Computed values

gas-phase dissociation Hf(MeCp)(NMe2)⁻ → Hf(NMe2) + MeCp⁻ | ωB97M-V//ωB97X-D3(BJ) (remark: not checked against measurements) | dissociation energy at 0 K: 2.79 eV
Mo(NtBu)2(NMe2)2 adsorbed on bare RuO2(110), coverage 0.85 per nm², intact | r2SCAN+rVV10 (remark: partly dissociated, with a bond stretched by over 18%; the slab's magnetism is unchecked; the slab's magnetism is probably much exaggerated; at best metastable, as a reacted form is lower in r2SCAN+rVV10) | net Bader charge on the adsorbate: 1.08 e | work function change on adsorption: -2.24 eV | magnitude of the adsorbate's Hirshfeld spin moment: 0.01 μB
diamond cubic Si (Fd-3m), substitutional Sc (Sc_{Si}), charge +1, Sc relaxed off the site, no free-carrier scattering, 1e20 defects/cm³ | HSE06 (partly with r2SCAN force constants) + T-matrix and Boltzmann transport (remark: the same calculation in r2SCAN missed its lab check on dopants that give free carriers; rough, as its electronic state depends on the k-points; rough, as it relaxed to another structure than r2SCAN's; that move may be an artifact of one k-point; rough, as its distortion may be an artifact of one k-point) | mean phonon-defect scattering rate from the mass change alone (1 THz): 0.0097 ns⁻¹ | mean phonon-defect scattering rate from the mass change alone (1.5 THz): 0.054 ns⁻¹ | mean phonon-defect scattering rate from the mass change alone (2 THz): 0.20 ns⁻¹ | mean phonon-defect scattering rate from the mass change alone (3 THz): 2.2 ns⁻¹ | mean phonon-defect scattering rate from the mass change alone (4 THz): 15 ns⁻¹ | mean phonon-defect scattering rate from the mass change alone (6 THz): 12 ns⁻¹
amorphous Al2O3 with 7.2 OH per nm², Mo(CO)6 adsorbed on a full inhibitor layer of acetic acid (bound by AcOH + OH* → C2H3O2* + H2O; 5.4 per nm²), less one molecule per cell,, 1.11 nm² cell | transition-state theory on r2SCAN+rVV10 (remark: not checked against measurements; one patch of a glass that a learned potential made; the reference layer relaxed to a lower form; the slab has a lower form; with estimated vibrations) | Arrhenius activation energy of molecular desorption (250 °C): 0.63 eV | log10 of the prefactor of molecular desorption in s⁻¹ (250 °C): 16.4 | log10 of the rate constant of molecular desorption in s⁻¹ (150 °C): 8.9 | log10 of the rate constant of molecular desorption in s⁻¹ (250 °C): 10.4 | log10 of the rate constant of molecular desorption in s⁻¹ (350 °C): 11.3
zinc-blende GaAs (F-43m), vanadium atom occupying a Ga lattice site, net spin 2 μB at charge 0 and 3 μB at charge -1 | HISS | mass-weighted displacement ΔQ between the charge states (0/-1): 2.49 amu^½ Å | largest displacement of an atom between the charge states (0/-1): 0.18 Å
a-InGaZnO4 (low density, 4.75 g/cc), O atom (neighbours Ga at 1.85 Å (which has 4 O), Zn at 1.94 Å (4 O), In at 2.17 Å (5 O), In at 2.31 Å (5 O)), defect-free, quenched sample 4, 1 eV broadening, energy scale calibrated to ZnO's measured peak | LAK with a full core hole on r2SCAN geometries (remark: such values missed their lab check; a learned potential made the glass) | onset of the O K-edge absorption (where the cross-section reaches 0.25 Mb): 532.51 eV | centroid of the O K-edge absorption (over 528 to 548 eV): 538.54 eV | peak energy of the O K-edge absorption (1st of 2 peaks): 534.2 eV | peak energy of the O K-edge absorption (2nd of 2 peaks): 537.2 eV
B2 TiRu (Pm-3m), r2SCAN structure | r2SCAN | mean Fermi velocity: 7.49 ×10⁵ m/s
(10-10) surface of AlN with one NH2 group bonded to each outermost aluminum and one hydrogen atom to each outermost nitrogen, band of the antisymmetric deformation of CH3 bonded to N (12 modes per cell) at the reacting site after the step N-H* + Hf(NMe2)4 → N-Hf(NMe2)3* + HNMe2, 0.9 nm² cell | PBEsol (remark: not checked against measurements; the product may have lower forms) | infrared intensity (per cell, field normal to the surface): 15 km/mol
gas-phase reaction La(NCO)3 → La(NCO)2 + NCO | PBE0-D3(BJ) | La-N distance to the leaving ligand in the reactant: 2.271 Å | total Wiberg-Mayer bond order to the leaving ligand: 0.83 | relaxed force constant of the bond that breaks: 187 N/m | Bader charge on the leaving ligand in the reactant: -0.74 e | electronic dissociation energy to unrelaxed fragments: 508 kJ/mol
beta-Si3N4, Ti interstitial (Ti_{i}), net spin 2 μB at charge +2 and 3 μB at charge +1 | r2SCAN (remark: such energies were too low in their lab check) | vertical emission energy if radiative (electron capture at charge +2): 2.48 eV | vertical photoionization energy (electron release from charge +1): 3.45 eV | vertical emission energy if radiative (hole capture at charge +1): 1.54 eV | vertical photoionization energy (hole release from charge +2): 2.51 eV
InP (F-43m) with 6.25% of the P atoms replaced by Te (1.2×10²¹ cm⁻³), periodic array of neutral dopants, at the undoped r2SCAN+rVV10 lattice, no spin-orbit coupling | TASK on r2SCAN geometries (remark: the same calculation in HSE06 missed its lab check; the sampled k-points may miss some valleys) | rise of the absorption edge (undoped host with as many electrons in jellium): 0.937 eV | optical effective mass (undoped host with as many electrons in jellium): 0.308 m_e | unscreened plasma energy (undoped host with as many electrons in jellium): 2.34 eV
Al-substituted polar orthorhombic HfO2 with Al on 6.25% of cation sites and 1.56% of the O sites vacant to compensate it, clamped to the polar phase's (001) plane at +1% biaxial strain, in its own lowest orientation, one quasi-random Hf30Al2O63 cell | r2SCAN (remark: not checked against measurements) | shortest edge of the pseudocubic cell: 4.990 Å | middle edge of the pseudocubic cell: 5.060 Å | longest edge of the pseudocubic cell: 5.296 Å